Calculated properties

When solid Ti(C5Me5)2(OtBu) (molecular crystal, sp. gr. P21/c, Z(primitive) = 4) is calculated with PBE0-D4//rev-vdW-DF2 (remark: the same calculation in rev-vdW-DF2 missed its lab check on differences between like compounds), the static sublimation energy (no vibrations) is 102.9 kJ/mol, the sublimation enthalpy at 298 K (estimated as the static energy minus 2RT) is 98.0 kJ/mol and the D4 dispersion part of the static sublimation energy is 123.6 kJ/mol.

We ran r²SCAN+rVV10 on a surface Ru atom (bonded to 9 Ru, and to 2 C of the adsorbate; 1.1 Å below the adsorbate-free surface's top heavy atom) beside intact adsorbed thiophene on 0.25 ML O(hcp)/Ru(0001)-(2×2) (adsorption density 0.99 nm⁻²) (remark: partly dissociated, with a bond stretched by over 18%; a bond of the surface opens) and found that its shortest bond length Ru-Ru is 2.58 Å, its longest bond length Ru-Ru is 2.82 Å, its shortest bond length Ru-C (to the adsorbate) is 2.17 Å and its longest bond length Ru-C (to the adsorbate) is 2.36 Å.

We ran PBE0-D3(BJ)//ωB97X-D3(BJ) on gaseous WF(OH) (name: fluoro(hydroxo)tungsten) (remark: not checked against measurements) and found that its anion vertical detachment energy is 1.30 eV.

We ran r²SCAN+rVV10//rev-vdW-DF2 on the reaction Hf(N(CH3)2)(NH)* → Hf(HN(CH3)2)N* on Hf/N-terminated HfN(100) (remark: this method puts whole depositions too far uphill; the program warned about an electronic state) and found that its reaction energy (each species adsorbed separately) is 1.62 eV.

We ran ωB97M-V//ωB97X-D3(BJ) on gaseous MnI(CO)4 (name: tetracarbonyliodomanganese) and found that its Mn 3d share of the extra electron's orbital in the relaxed anion is 55 %, its C 2p share of the extra electron's orbital in the relaxed anion is 19 %, its O 2p share of the extra electron's orbital in the relaxed anion is 9 %, its I 5p share of the extra electron's orbital in the relaxed anion is 8 %, its C 2s share of the extra electron's orbital in the relaxed anion is 6 % and its share of the extra electron's orbital in the relaxed anion that lies outside the free atoms' occupied shells is 4 %.

We ran r²SCAN on r²SCAN+rVV10 geometries on 2H-WS2 (P63/mmc) with N on 1.56% of the S sites (5.7×10²⁰ cm⁻³) (bulk layered crystal, periodic array of neutral dopants, at the undoped r2SCAN+rVV10 lattice, no spin-orbit coupling) (remark: the same calculation in HSE06 missed its lab check; the mass is rough, as the band is strongly mixed) and found that its optical effective mass of the holes is 0.923 m_e and its unscreened plasma energy is 0.927 eV.

When a surface Si atom (bonded to H and 2 Si, and to C of the adsorbate; 1.4 Å below the adsorbate-free surface's top heavy atom) beside reacted benzaldehyde (inserted into a surface Si-Si bond) on Si(100)-(2×1), with one OH and one H on each dimer, and every OH on the same side of the row (coverage 0.85 per nm²) is calculated with PBEsol ΔSCF on r²SCAN+rVV10 geometries (remark: its lab check passed, but had no case like this; other products may be lower), the core-level Si 2p3/2 binding energy (from the vacuum level of the adsorbate-free surface, calibrated to one measured line) is 103.99 eV and the core-level Si 2p3/2 binding-energy shift (relative to the substrate's own line) is 0.28 eV.

We ran r²SCAN+rVV10//rev-vdW-DF2 on Si2H6* → SiH3SiH2* + H* on Cu(111) (remark: not checked against measurements; an adsorbate has partly split) and found that its reaction energy (each species adsorbed separately) is -0.26 eV.

When a Ga atom (bonded to 4 O; 2.81 Å from the defect) at an O vacancy holding two H (charge +2; as one H on metal and a hydroxyl; the missing O was bonded to 3 Ga; nearest metals Ga at 1.6 Å, Ga at 2.0 Å, Ga at 2.3 Å, Zn at 3.1 Å and Ga at 3.2 Å) in gallium zinc oxide (amorphous, 2 Ga per 1 Zn) is calculated with r2SCAN (remark: not checked against measurements; a learned potential made the glass; without the cell's charged background, about 0.2 eV higher per unit of positive charge; with the core hole its sign may differ), the initial-state Ga 1s binding-energy shift (relative to its element's mean in the defect-free film) is -0.01 eV and the initial-state Ga 1s binding-energy shift (relative to the same atom without the defect) is 0.19 eV.

We ran r2SCAN on N at the coincidence interface of Cu(111) with bcc Ta(110) (one solute atom per 0.78 nm², matched at 14:10 surface cells, rotated by 10.2°, Ta strained by 3.1% and -2.7%) (remark: this method missed its lab check; an idealized interface, with no sites tried inside the Ta; the conductor would break within itself first) and found that its Rice-Wang change in the work of separation per solute atom (negative if embrittling) (solute on the Cu fracture surface) is 3.84 eV and its change in the work of separation per area (solute on the Cu fracture surface) is 0.79 J/m².

We ran BEEF-vdW on rescaled rev-vdW-DF2 geometries on an interstitial N atom beneath the Ir(111) surface (1.7 N atoms/nm², lowest-energy site within 2.15 Å below the surface) (remark: the same calculation in rev-vdW-DF2 missed its lab check on pure metals) and found that its absorption energy (N taken from gaseous NH3 minus 3/2 H2, negative if exothermic) is 2.65 eV and its energy relative to N on the surface is 1.92 eV.

We ran harmonic transition-state theory on rev-vdW-DF2 on the reaction SiCl2I* → SiCl2* + I* on Si-terminated PtSi(011) (axes b < a < c) (remark: this method missed its lab check on barriers) and found that its log10 of the forward rate constant in s⁻¹ (200 °C) is 11.3, its log10 of the forward rate constant in s⁻¹ (300 °C) is 11.6, its log10 of the forward rate constant in s⁻¹ (400 °C) is 11.7 and its log10 of the backward rate constant in s⁻¹ (300 °C, per site at unit coverages) is 7.6.

We ran r2SCAN on an O vacancy near the interface of orthorhombic Hf0.5Zr0.5O2(100) on amorphous SiO2 (0.6 Å into the amorphous SiO2 from interface 1, total charge 0, reaction: among the atoms of the O vacancy + H2, a step that breaks Zr-H, Hf-H and Si-H and forms Zr-H, Hf-H and Si-H) (remark: one path at one site in one model; a more direct path may be much lower; not checked against measurements) and found that its forward barrier is 1.74 eV and its reverse barrier is 1.74 eV.

When an O atom (bonded to 2 Ga and 1 Zn; 3.03 Å from the defect) at an O vacancy (charge +2; the missing O was bonded to 1 Ga and 3 Zn; nearest metals Ga at 1.8 Å, Zn at 2.0 Å, Zn at 2.2 Å, Zn at 2.7 Å and In at 3.6 Å) in amorphous In-Ga-Zn-O (In:Ga:Zn = 2:1:2) is calculated with r2SCAN (remark: such values missed their lab check; a learned potential made the glass), the quadrupole coupling C_Q of ¹⁷O is -4.76 MHz and the field-gradient asymmetry η is 0.53.

When an O atom (bonded to 2 In and 2 Zn; 3.62 Å from the defect) at an O vacancy holding two H (charge +2; as one H on metal and a hydroxyl; the missing O was bonded to 3 In and 1 Zn; nearest metals Zn at 1.9 Å, In at 2.0 Å, In at 2.3 Å, In at 2.9 Å and Zn at 3.7 Å) in amorphous In-Ga-Zn oxide (In:Ga:Zn = 1:1:2) is calculated with r2SCAN (remark: such values missed their lab check; a learned potential made the glass), the quadrupole coupling C_Q of ¹⁷O is 2.32 MHz and the field-gradient asymmetry η is 0.41.

When an isolated ZnO(11-20) slab of 8 cation planes built from the P6_3mc wurtzite phase (uncovered surfaces) is calculated with r²SCAN+rVV10 (remark: not checked against measurements), the effective coordination number in cation layer 1 (counted from the surface, mean of both faces) is 3.0, the effective coordination number in cation layer 2 (counted from the surface, mean of both faces) is 4.0, the effective coordination number in cation layer 3 (counted from the surface, mean of both faces) is 4.0 and the effective coordination number in cation layer 4 (counted from the surface, mean of both faces) is 4.0.